Simulation summary

PBEsol gives BaIn2PtRh [P4/nmm, tetragonal] an average DOS within approximately ±0.4 eV of the Fermi level of 0.477 states/eV per atom. AM05 predicts that HfN8Zr7 [P-6m2, hexagonal] has an average DOS within approximately ±0.4 eV of the Fermi level of 0.273 states/eV per atom. AM05 predicts that Mn2O6Zn [P-31m, trigonal] has an average DOS within approximately ±0.4 eV of the Fermi level of 0.452 states/eV per atom, a spin polarization near the Fermi level of 96.42 % and a largest local magnetic moment (spin contribution) of 2.130 μB. r²SCAN gives a neutral Sc-on-Mg antisite in MgScTiS4 [Imma] (28-atom cell) an average DOS within approximately ±0.4 eV of the Fermi level of 0.266 states/eV per atom, a spin polarization near the Fermi level of 85.35 %, a total spin moment per cell of 4.996 μB and a largest local magnetic moment (spin contribution) of 1.015 μB.